Simulation summary

| Compound | System | Functional | Remark | Size of the quadrupole coupling C_Q of ¹⁷O (mean over the 9 sites where it's bonded to 2 In, 1 Ga and 1 Zn) [MHz] | Mean absolute ¹⁷O NQCC (C_Q) for the 6 sites with a first coordination shell of 3 In and 1 Ga [MHz] | Mean absolute ¹⁷O NQCC (C_Q) for the 4 sites with a first coordination shell of 3 In and 1 Zn [MHz] | Mean absolute ¹⁷O NQCC (C_Q) for the 6 sites with a first coordination shell of 1 In and 2 Ga [MHz] | Size of the quadrupole coupling C_Q of ¹⁷O (mean over the 6 sites where it's bonded to 1 In, 1 Ga and 1 Zn) [MHz] | Size of the quadrupole coupling C_Q of ¹⁷O (mean over the 9 sites where it's bonded to 1 In, 1 Ga and 2 Zn) [MHz] |
|---|---|---|---|---|---|---|---|---|---|
| InGaZnO$_{4}$ in the amorphous state | O atom (of those within 4 Å) whose 1s level changes most at an O vacancy (charge +2) | LAK on r²SCAN geometries | such values missed their lab check; a learned potential made the glass; some sites include a lasting rearrangement of the glass | 2.74 | 2.79 | 2.39 | 5.23 | 5.00 | 2.61 |